Calculated properties

We ran HSE06 on r²SCAN+rVV10 geometries on ZrO2 + 12.5 at.% Al (cation basis), orthorhombic Pbca, antipolar, with 3.12% of O sites empty to balance the dopant charge (Zr28Al4O62 SQS supercell, one configuration, matched to the polar phase's (001) plane at -2% biaxial strain, own lowest-energy orientation) (remark: not checked against measurements; the polar phase is strongly distorted) and found that its energy relative to the polar Pca21 film is 24.1 meV per formula unit. We ran r²SCAN+rVV10 on strontium-doped Hf0.5Zr0.5O2, monoclinic P21/c polymorph, 3.12% cation-site substitution, 1.56% of O sites vacant as compensation (Zr16Hf15SrO63 SQS supercell, one configuration, matched to the polar phase's (111) plane at +2% biaxial strain, own lowest-energy orientation) (remark: not checked against measurements) and found that its energy relative to the polar Pca21 film is -5.3 meV per formula unit. We ran r²SCAN+rVV10 on t-ZrO2:Sc (P42/nmc) with 12.5% Sc on the cation sublattice and 3.12% charge-compensating V_O on the O sublattice (Zr28Sc4O62 SQS supercell, one configuration, matched to the polar phase's (001) plane at +2% biaxial strain, own lowest-energy orientation) (remark: this method missed its lab check; the polar phase is strongly distorted; the tetragonal cell is distorted, and is tetragonal only on average) and found that its energy relative to the polar Pca21 film is -25.7 meV per formula unit. We ran PBEsol on erbium-doped Hf0.5Zr0.5O2, monoclinic P21/c polymorph, 6.25% cation-site substitution, 1.56% of O sites vacant as compensation (Hf15Zr15Er2O63 SQS supercell, one configuration, matched to the polar phase's (001) plane at +2% biaxial strain, own lowest-energy orientation) (remark: not checked against measurements) and found that its energy relative to the polar Pca21 film is -78.4 meV per formula unit. We ran r²SCAN+rVV10 on t-phase ZrO2 (space group P42/nmc) (coherent with the (101) plane of the polar phase at -3% biaxial strain, in its own most stable orientation) (remark: this method missed its lab check) and found that its energy relative to the polar Pca21 film is 19.8 meV per formula unit. When ZrO2:La (Pca2₁, 12.5% cation-site substitution, 3.12% of O sites vacant for charge balance) (Zr28La4O62 SQS supercell, one configuration, matched to the polar phase's (001) plane at 0% biaxial strain, own lowest-energy orientation) is calculated with HSE06 on r²SCAN+rVV10 geometries (remark: not checked against measurements; the polar phase is strongly distorted; the best-oriented polar phase is strongly distorted), the energy relative to the polar Pca21 film is 0.0 meV per formula unit. When In-doped orthorhombic Pbcn HfO2 with 6.25% of cation sites doped and charge-compensating O vacancies on 1.56% of O sites (Hf30In2O63 SQS supercell, one configuration, matched to the polar phase's (001) plane at -2% biaxial strain, own lowest-energy orientation) is calculated with r2SCAN (remark: not checked against measurements), the energy relative to the polar Pca21 film is 0.5 meV per formula unit. When Hf0.5Zr0.5O2 in the antipolar orthorhombic phase, space group Pbca (No. 61) (Hf16Zr16O64 SQS supercell, one configuration, matched to the polar phase's (101) plane at +2% biaxial strain, own lowest-energy orientation) is calculated with PBEsol (remark: not checked against measurements), the energy relative to the polar Pca21 film is -5.4 meV per formula unit. When (La, Ta) co-doped monoclinic HfO2 (P21/c) with 6.25% La and 6.25% Ta on the cation sites (Hf28La2Ta2O64 SQS supercell, one configuration, matched to the polar phase's (001) plane at +2% biaxial strain, own lowest-energy orientation) is calculated with PBEsol (remark: not checked against measurements), the energy relative to the polar Pca21 film is -72.3 meV per formula unit. We ran LDA on ZrO2:Zn (Pca2₁, 3.12% cation-site substitution, 1.56% of O sites vacant for charge balance) (Zr31ZnO63 SQS supercell, one configuration, matched to the polar phase's (111) plane at -2% biaxial strain, own lowest-energy orientation) (remark: not checked against measurements) and found that its energy relative to the polar Pca21 film is 0.0 meV per formula unit. We ran HSE06 on r²SCAN+rVV10 geometries on HfO2 + 6.25 at.% Sc (cation basis), orthorhombic Pbca, antipolar, with 1.56% of O sites empty to balance the dopant charge (Hf30Sc2O63 SQS supercell, one configuration, matched to the polar phase's (111) plane at -1% biaxial strain, own lowest-energy orientation) (remark: not checked against measurements) and found that its energy relative to the polar Pca21 film is -15.5 meV per formula unit. When t-HfO2:Ba (P42/nmc) with 6.25% Ba on the cation sublattice and 3.12% charge-compensating V_O on the O sublattice (Hf30Ba2O62 SQS supercell, one configuration, matched to the polar phase's (111) plane at 0% biaxial strain, own lowest-energy orientation) is calculated with HSE06 on r²SCAN+rVV10 geometries (remark: the same calculation in r2SCAN+rVV10 missed its lab check; the tetragonal cell is distorted, and is tetragonal only on average), the energy relative to the polar Pca21 film is -2.8 meV per formula unit. We ran PBEsol on monoclinic (P21/c) Hf0.5Zr0.5O2 with N on 3.12% of the anion sites and compensating vacancies on 1.56% of the O sites (clamped to the polar phase's (111) plane at -2% biaxial strain, in its own lowest orientation, one quasi-random Hf16Zr16O61N2 cell) (remark: not checked against measurements; the monoclinic phase is strongly distorted) and found that its energy relative to the polar Pca21 film is -2.7 meV per formula unit. When Hf0.5Zr0.5O2 (Pca2₁) doped with Ti at 12.5% of the cation sublattice (Hf14Zr14Ti4O64 SQS supercell, one configuration, matched to the polar phase's (111) plane at -2% biaxial strain, own lowest-energy orientation) is calculated with r2SCAN (remark: not checked against measurements), the energy relative to the polar Pca21 film is -0.4 meV per formula unit. We ran r²SCAN+rVV10 on gallium-doped ZrO2, monoclinic P21/c polymorph, 6.25% cation-site substitution, 1.56% of O sites vacant as compensation (Zr30Ga2O63 SQS supercell, one configuration, matched to the polar phase's (001) plane at 0% biaxial strain, own lowest-energy orientation) (remark: not checked against measurements) and found that its energy relative to the polar Pca21 film is -20.0 meV per formula unit. We ran LDA on polar orthorhombic (Pca21) HfO2 with Al on 6.25% of the cation sites and Nb on 6.25% of the cation sites (clamped to the polar phase's (001) plane at 0% biaxial strain, in its own lowest orientation, one quasi-random Hf28Al2Nb2O64 cell) (remark: not checked against measurements) and found that its energy relative to the polar Pca21 film is 0.0 meV per formula unit. When tetragonal (P42/nmc) ZrO2 with La on 6.25% of the cation sites and compensating vacancies on 1.56% of the O sites (clamped to the polar phase's (111) plane at -2% biaxial strain, in its own lowest orientation, one quasi-random Zr30La2O63 cell) is calculated with r²SCAN+rVV10 (remark: this method missed its lab check), the energy relative to the polar Pca21 film is -25.6 meV per formula unit. When t-HfO2:Gd (P42/nmc) with 6.25% Gd on the cation sublattice and 1.56% charge-compensating V_O on the O sublattice (Hf30Gd2O63 SQS supercell, one configuration, matched to the polar phase's (111) plane at -2% biaxial strain, own lowest-energy orientation) is calculated with HSE06 on r²SCAN+rVV10 geometries (remark: the same calculation in r2SCAN+rVV10 missed its lab check; the tetragonal cell is distorted, and is tetragonal only on average), the energy relative to the polar Pca21 film is -11.9 meV per formula unit. When t-HfO2:Nd (P42/nmc) with 6.25% Nd on the cation sublattice and 1.56% charge-compensating V_O on the O sublattice (Hf30Nd2O63 SQS supercell, one configuration, matched to the polar phase's (001) plane at 0% biaxial strain, own lowest-energy orientation) is calculated with r2SCAN (remark: the same calculation in r2SCAN+rVV10 missed its lab check; the tetragonal cell is distorted, and is tetragonal only on average), the energy relative to the polar Pca21 film is 67.8 meV per formula unit. When ZrO2:Gd (Pca2₁, 12.5% cation-site substitution, 3.12% of O sites vacant for charge balance) (Zr28Gd4O62 SQS supercell, one configuration, matched to the polar phase's (111) plane at 0% biaxial strain, own lowest-energy orientation) is calculated with r2SCAN (remark: not checked against measurements; a more distorted form of the stress-free polar phase is lower), the energy relative to the polar Pca21 film is 0.0 meV per formula unit. We ran HSE06 on r²SCAN+rVV10 geometries on tetragonal P42/nmc HfO2 with Sn substituting 6.25% of the cations (Hf30Sn2O64 SQS supercell, one configuration, matched to the polar phase's (111) plane at 0% biaxial strain, own lowest-energy orientation) (remark: the same calculation in r2SCAN+rVV10 missed its lab check) and found that its energy relative to the polar Pca21 film is 63.7 meV per formula unit. We ran r2SCAN on ZrO2:Y (Pca2₁, 12.5% cation-site substitution, 3.12% of O sites vacant for charge balance) (Zr28Y4O62 SQS supercell, one configuration, matched to the polar phase's (111) plane at 0% biaxial strain, own lowest-energy orientation) (remark: not checked against measurements; a more distorted form of the stress-free polar phase is lower) and found that its energy relative to the polar Pca21 film is 0.0 meV per formula unit. We ran PBEsol on monoclinic Hf0.5Zr0.5O2 (P21/c) with uncompensated O vacancies on 1.56% of O sites (Hf16Zr16O63 SQS supercell, one configuration, matched to the polar phase's (001) plane at +2% biaxial strain, own lowest-energy orientation) (remark: not checked against measurements) and found that its energy relative to the polar Pca21 film is -80.4 meV per formula unit. When t-HfO2:Y (P42/nmc) with 12.5% Y on the cation sublattice and 3.12% charge-compensating V_O on the O sublattice (Hf28Y4O62 SQS supercell, one configuration, matched to the polar phase's (001) plane at +2% biaxial strain, own lowest-energy orientation) is calculated with HSE06 on r²SCAN+rVV10 geometries (remark: the same calculation in r2SCAN+rVV10 missed its lab check; the tetragonal cell is distorted, and is tetragonal only on average), the energy relative to the polar Pca21 film is -4.5 meV per formula unit. When HfO2:Ca (Pca2₁, 6.25% cation-site substitution, 3.12% of O sites vacant for charge balance) (Hf30Ca2O62 SQS supercell, one configuration, matched to the polar phase's (001) plane at +2% biaxial strain, own lowest-energy orientation) is calculated with r2SCAN (remark: not checked against measurements), the energy relative to the polar Pca21 film is -18.4 meV per formula unit. We ran LDA on gallium-doped Hf0.5Zr0.5O2, monoclinic P21/c polymorph, 12.5% cation-site substitution, 3.12% of O sites vacant as compensation (Hf14Zr14Ga4O62 SQS supercell, one configuration, matched to the polar phase's (111) plane at +2% biaxial strain, own lowest-energy orientation) (remark: not checked against measurements; the polar phase is strongly distorted) and found that its energy relative to the polar Pca21 film is -3.6 meV per formula unit. When polar orthorhombic (Pca21) Hf0.5Zr0.5O2 with Ce on 12.5% of the cation sites (clamped to the polar phase's (001) plane at +2% biaxial strain, in its own lowest orientation, one quasi-random Hf14Zr14Ce4O64 cell) is calculated with LDA (remark: not checked against measurements), the energy relative to the polar Pca21 film is -11.5 meV per formula unit. When ferroelectric Pca21-phase HfO2 with uncompensated V_O (3.12% of O sites) (Hf32O62 supercell in its lowest-energy orientation, clamped to the +2% biaxially strained (001) plane of the polar phase) is calculated with HSE06 on r²SCAN+rVV10 geometries (remark: not checked against measurements), the energy relative to the polar Pca21 film is -7.5 meV per formula unit.